First-principles data

Crystal  Space group  System  Method  Remark  Result
tantalum titanium nitride (TaTi2N3)  Cm, No. 8  -  MACE-MPA-0 (machine-learned potential)  without LO-TO splitting  top zone-centre optical mode 552 cm-1
ordered W0.75Mo0.25S1.75Te0.25  -  freestanding sheet, -2.4% in-plane biaxial strain  r2SCAN  -  calculated smallest valence-to-conduction band gap at the same k-point 1.880 eV
Pt-Ir-Al compound Pt3IrAl4  R3, No. 146  uniaxial [0001] strain of +2%  PET-MAD-S 1.6 (machine-learned potential)  -  volume 14.5 Å^3/atom
Ga3InSb4  P-43m  -  rSCAN  -  volume 30.3 Å^3/atom
zinc tin oxide (ZnSn3O4)  I4mm, No. 107  uniaxial [001] strain of +2%  r²SCAN+D3(BJ)  -  conduction-band effective mass 0.36 m_0
ordered NaBr0.25Cl0.75  Pm-3m, No. 221  (001) in-plane biaxial strain of +3%  revPBE+D3(BJ)  -  energy difference ΔE with respect to the unstrained lattice 8.102 meV per atom; average in-plane stress (σxx + σyy)/2 (tensile > 0) 1.739 GPa
ordered Hf0.5Zr0.5Se2  C2/m, No. 12  (100) in-plane biaxial strain of +0.5%  PET-OMat-S+D3(BJ) (machine-learned potential)  -  volume 24.5 Å^3/atom
CrPS4  C2/m  -  r2SCAN  -  net magnetization 0.50 μB/atom